Computed values

With DFT (r2SCAN), we obtain for CuHg2BS4 [I-4] a formation enthalpy of -0.33 eV/atom.
Calculations on V4Al3 [I4/mmm, tetragonal] with r²SCAN+rVV10 (remark: doubtful: it includes the strain energy of another functional's geometry) yield a formation enthalpy of -0.23 eV/atom.
Calculations on a sheet of NbPdTe2 [P21/c] (1 layer) with rev-vdW-DF2 (remark: doubtful: it includes the strain energy of another functional's geometry) yield a formation enthalpy of -0.26 eV/atom.
Calculations on Bi2SO6 [C2/c, monoclinic] with TM (remark: doubtful: it includes the strain energy of another functional's geometry) yield a formation enthalpy of -1.51 eV/atom.
With MACE-MPA-0 (machine-learned potential), we obtain for Mg2Sc3Ag [P4/mmm, tetragonal] a formation enthalpy of -0.11 eV/atom.
With SCAN+rVV10, we obtain for Fe3Co8NiPd [Cm, monoclinic] (remark: doubtful: it includes the strain energy of another functional's geometry) a formation enthalpy of -0.05 eV/atom.
Calculations on KH2NiPO5 [Pmn21] with DFT (PBEsol) yield a formation enthalpy of -1.65 eV/atom.
With WC, we obtain for YScPd [Pnma] (remark: doubtful: it includes the strain energy of another functional's geometry) a formation enthalpy of -0.66 eV/atom.